Calculations on an In atom (bonded to 5 O; 2.56 Å from the defect) at interstitial H (charge -1; as H on metal; nearest metals In at 1.9 Å, In at 2.2 Å, In at 2.5 Å, In at 2.6 Å and Zn at 3.2 Å) in amorphous In-Ga-Zn oxide (In:Ga:Zn = 4:1:1) with r2SCAN (remark: such values missed their lab check, which had only other elements; a learned potential made the glass; usually not the lowest form at this charge; includes a lasting rearrangement of the glass; the sign means little, as η is near 1) yield a quadrupole coupling C_Q of ¹¹⁵In of -264 MHz and a field-gradient asymmetry η of 0.96.
With r2SCAN, we obtain for an In atom (bonded to 4 O; 3.42 Å from the defect) at interstitial H (charge +1; as a hydroxyl; nearest metals Zn at 2.4 Å, Zn at 2.5 Å, Ga at 2.6 Å, In at 2.8 Å and Zn at 2.8 Å) in amorphous InGaZnO4 cooled from the melt at 270 K/ps (remark: such values missed their lab check, which had only other elements; a learned potential made the glass; includes a lasting rearrangement of the glass) a quadrupole coupling C_Q of ¹¹⁵In of 149 MHz and a field-gradient asymmetry η of 0.38.
Calculations on an In atom (bonded to 6 O; 2.74 Å from the defect) at interstitial H (charge -1; as a hydroxyl; nearest metals In at 2.5 Å, In at 2.7 Å, In at 2.7 Å, In at 2.7 Å and In at 2.8 Å) in a-InGaO (In:Ga = 3:1) with LAK on r2SCAN geometries (remark: such values missed their lab check, which had only other elements; a learned potential made the glass; it may ionize in a larger cell; metals trap two of the electrons, and in HSE06 such forms are almost never as stable as charge +1) yield a quadrupole coupling C_Q of ¹¹⁵In of -357 MHz.
With LAK on r2SCAN geometries, we obtain for an In atom (bonded to 6 O at 2.15 to 2.26 Å) in amorphous indium gallium zinc oxide with an atomic ratio of In:Ga:Zn = 5:1:3 (pristine, quenched model 1) (remark: such values missed their lab check, which had only other elements; a learned potential made the glass) a quadrupole coupling C_Q of ¹¹⁵In of -97 MHz.
With r2SCAN with semicore states, we obtain for an In atom (bonded to 6 O at 2.10 to 2.30 Å) in amorphous In-Ga-Zn oxide (In:Ga:Zn = 1:3:2) (defect-free, quenched sample 5) (remark: such values missed their lab check, which had only other elements; a learned potential made the glass) a quadrupole coupling C_Q of ¹¹⁵In of -158 MHz.
Calculations on an In atom (bonded to 5 O at 2.03 to 2.24 Å) in glassy In2O3 (pristine, quenched model 2) with r2SCAN (remark: such values missed their lab check, which had only other elements; a learned potential made the glass) yield a quadrupole coupling C_Q of ¹¹⁵In of -172 MHz and a field-gradient asymmetry η of 0.36.
With LAK on r2SCAN geometries, we obtain for an In atom (bonded to 5 O at 2.08 to 2.28 Å) in amorphous In-Ga-Zn oxide (In:Ga:Zn = 2:1:2) (defect-free, quenched sample 2) (remark: such values missed their lab check, which had only other elements; a learned potential made the glass) a quadrupole coupling C_Q of ¹¹⁵In of -230 MHz.
Calculations on an In atom (with a share of the trapped electrons; neighbours O at 2.18, 2.19, 2.22, 2.25 and 2.32 Å; nearest metal In at 2.86 Å; 4.14 Å from the defect) at interstitial H (charge -1; as a hydroxyl; nearest metals Ga at 2.3 Å, In at 2.4 Å, In at 2.4 Å, Zn at 2.5 Å and Ga at 2.5 Å) in amorphous indium gallium zinc oxide with an atomic ratio of In:Ga:Zn = 2:2:1 with LAK on r2SCAN geometries (remark: such values missed their lab check, which had only other elements; a learned potential made the glass; it may ionize in a larger cell; metals trap two of the electrons, and in HSE06 such forms are almost never as stable as charge +1) yield a quadrupole coupling C_Q of ¹¹⁵In of -139 MHz and a field-gradient asymmetry η of 0.65.
Calculations on an In atom (bonded to 5 O at 2.05 to 2.29 Å) in amorphous In-Ga-Zn oxide (In:Ga:Zn = 3:2:1) (defect-free, quenched sample 1) with r2SCAN with semicore states (remark: such values missed their lab check, which had only other elements; a learned potential made the glass) yield a quadrupole coupling C_Q of ¹¹⁵In of 224 MHz.
With r2SCAN with semicore states, we obtain for an In atom (bonded to 5 O at 2.11 to 2.28 Å) in amorphous indium gallium zinc oxide with an atomic ratio of In:Ga:Zn = 3:1:2 (pristine, quenched model 4) (remark: such values missed their lab check, which had only other elements; a learned potential made the glass) a quadrupole coupling C_Q of ¹¹⁵In of 106 MHz.
Calculations on an In atom (bonded to 5 O; 3.55 Å from the defect) at interstitial H (charge -1; as H on metal; nearest metals Ga at 1.6 Å, Ga at 2.1 Å, Ga at 3.1 Å, In at 3.2 Å and In at 3.2 Å) in amorphous indium gallium zinc oxide with an atomic ratio of In:Ga:Zn = 3:1:1 with LAK on r2SCAN geometries (remark: such values missed their lab check, which had only other elements; a learned potential made the glass; usually not the lowest form at this charge) yield a quadrupole coupling C_Q of ¹¹⁵In of -193 MHz.
With LAK on r2SCAN geometries, we obtain for an In atom (bonded to 5 O; to 6 O without the defect; 2.80 Å from the defect) at an O vacancy holding one H (charge -1; as H on metal; the missing O was bonded to 1 In, 2 Ga and 1 Zn; nearest metals Zn at 1.5 Å, Ga at 1.8 Å, Ga at 2.1 Å, Zn at 2.6 Å and In at 3.6 Å) in amorphous indium gallium zinc oxide with an atomic ratio of In:Ga:Zn = 2:3:1 (remark: such values missed their lab check, which had only other elements; a learned potential made the glass; metals trap two of the electrons, and in HSE06 such forms are almost never as stable as charge +1) a quadrupole coupling C_Q of ¹¹⁵In of 163 MHz.
Calculations on an In atom (bonded to 4 O at 1.98 to 2.12 Å) in amorphous indium gallium zinc oxide with an atomic ratio of In:Ga:Zn = 4:2:3 (pristine, quenched model 2) with LAK on r2SCAN geometries (remark: such values missed their lab check, which had only other elements; a learned potential made the glass) yield a quadrupole coupling C_Q of ¹¹⁵In of -352 MHz.
With LAK on r2SCAN geometries, we obtain for an In atom (bonded to 5 O; 3.97 Å from the defect) at an O vacancy holding two H (charge +2; as one H on metal and a hydroxyl; the missing O was bonded to 4 In; nearest metals In at 1.9 Å, In at 2.2 Å, In at 2.3 Å, In at 2.3 Å and Zn at 3.5 Å) in a-InZnO (In:Zn = 1:1) (remark: such values missed their lab check, which had only other elements; a learned potential made the glass) a quadrupole coupling C_Q of ¹¹⁵In of 208 MHz.
With HSE06 on r2SCAN geometries, we obtain for an In atom (bonded to 5 O; 2.67 Å from the defect) at an O vacancy (charge +2; the missing O was bonded to 4 In; nearest metals In at 2.3 Å, In at 2.5 Å, In at 2.6 Å, In at 2.7 Å and Zn at 3.2 Å) in amorphous In-Zn oxide (In:Zn = 5:1) (remark: such values missed their lab check, which had only other elements; a learned potential made the glass) a quadrupole coupling C_Q of ¹¹⁵In of 329 MHz.
Calculations on an In atom (bonded to 5 O; 3.99 Å from the defect) at interstitial H (charge -1; as a hydroxyl; nearest metals Zn at 2.5 Å, Zn at 2.5 Å, Zn at 2.5 Å, Ga at 3.2 Å and Ga at 3.2 Å) in amorphous indium gallium zinc oxide with an atomic ratio of In:Ga:Zn = 1:2:1 with r2SCAN (remark: such values missed their lab check, which had only other elements; a learned potential made the glass; metals trap two of the electrons, and in HSE06 such forms are almost never as stable as charge +1; includes a lasting rearrangement of the glass) yield a quadrupole coupling C_Q of ¹¹⁵In of -134 MHz and a field-gradient asymmetry η of 0.35.
With HSE06 on r2SCAN geometries, we obtain for an In atom (bonded to 5 O at 2.07 to 2.31 Å) in a-InGaO (In:Ga = 1:1) (pristine, quenched model 3) (remark: such values missed their lab check, which had only other elements; a learned potential made the glass; the sign means little, as η is near 1) a quadrupole coupling C_Q of ¹¹⁵In of 335 MHz.
With r2SCAN, we obtain for an In atom (bonded to 6 O; to 5 O without the defect; 2.55 Å from the defect) at interstitial H (charge -1; as a hydroxyl; nearest metals In at 2.5 Å, In at 2.8 Å, In at 2.8 Å, In at 3.1 Å and In at 3.4 Å) in a-InZnO (In:Zn = 2:1) (remark: such values missed their lab check, which had only other elements; a learned potential made the glass; metals trap two of the electrons, and in HSE06 such forms are almost never as stable as charge +1; includes a lasting rearrangement of the glass) a quadrupole coupling C_Q of ¹¹⁵In of 114 MHz and a field-gradient asymmetry η of 0.48.
With HSE06 on r2SCAN geometries, we obtain for an In atom (bonded to 5 O; 2.15 Å from the defect) at an O vacancy holding one H (charge -1; as H on metal; the missing O was bonded to 1 In, 1 Ga and 1 Zn; nearest metals In at 2.2 Å, In at 2.6 Å, Ga at 3.3 Å, Zn at 3.6 Å and Ga at 3.8 Å) in amorphous indium gallium zinc oxide with an atomic ratio of In:Ga:Zn = 2:1:1 (remark: such values missed their lab check, which had only other elements; a learned potential made the glass; it may ionize in a larger cell; metals trap two of the electrons, and in HSE06 such forms are almost never as stable as charge +1; includes a lasting rearrangement of the glass) a quadrupole coupling C_Q of ¹¹⁵In of 321 MHz.
With r2SCAN, we obtain for an In atom (bonded to 6 O; 3.30 Å from the defect) at an O vacancy (charge +2; the missing O was bonded to 1 In and 2 Ga; nearest metals In at 1.9 Å, Ga at 2.0 Å, Ga at 2.1 Å, In at 3.3 Å and In at 3.4 Å) in a-InGaO (In:Ga = 1:2) (remark: such values missed their lab check, which had only other elements; a learned potential made the glass; includes a lasting rearrangement of the glass) a quadrupole coupling C_Q of ¹¹⁵In of 222 MHz and a field-gradient asymmetry η of 0.74.
With LAK on r2SCAN geometries, we obtain for an In atom (bonded to 5 O; 3.06 Å from the defect) at interstitial H (charge +1; as a hydroxyl; nearest metals Ga at 2.3 Å, Zn at 2.4 Å, Zn at 2.5 Å, Zn at 2.6 Å and In at 3.1 Å) in amorphous indium gallium zinc oxide with an atomic ratio of In:Ga:Zn = 1:1:2 (remark: such values missed their lab check, which had only other elements; a learned potential made the glass) a quadrupole coupling C_Q of ¹¹⁵In of -203 MHz.
With LAK on r2SCAN geometries, we obtain for an In atom (bonded to 6 O; 3.96 Å from the defect) at interstitial H (charge +1; as a hydroxyl; nearest metals Zn at 2.5 Å, Zn at 2.5 Å, In at 2.7 Å, Zn at 2.7 Å and In at 3.0 Å) in amorphous indium gallium zinc oxide with an atomic ratio of In:Ga:Zn = 2:1:3 (remark: such values missed their lab check, which had only other elements; a learned potential made the glass) a quadrupole coupling C_Q of ¹¹⁵In of 237 MHz.
With r2SCAN, we obtain for an In atom (bonded to 5 O; 3.85 Å from the defect) at an O vacancy holding two H (charge +2; as one H on metal and a hydroxyl; the missing O was bonded to 3 In and 1 Zn; nearest metals In at 1.9 Å, In at 2.3 Å, Zn at 2.6 Å, In at 2.8 Å and In at 3.4 Å) in amorphous indium gallium zinc oxide with an atomic ratio of In:Ga:Zn = 10:1:1 (remark: such values missed their lab check, which had only other elements; a learned potential made the glass) a quadrupole coupling C_Q of ¹¹⁵In of 178 MHz and a field-gradient asymmetry η of 0.52.
With r2SCAN, we obtain for an In atom (neighbours O at 2.05, 2.11, 2.15, 2.17 and 2.21 Å; nearest metal Zn at 2.99 Å; 2.37 Å from the defect) at an O vacancy (charge +2; the missing O was bonded to 3 In and 2 Zn; nearest metals Zn at 2.2 Å, In at 2.4 Å, In at 2.4 Å, Zn at 2.4 Å and In at 2.6 Å) in a-InZnO (In:Zn = 1:2) (remark: such values missed their lab check, which had only other elements; a learned potential made the glass; the sign means little, as η is near 1) a quadrupole coupling C_Q of ¹¹⁵In of 229 MHz and a field-gradient asymmetry η of 0.98.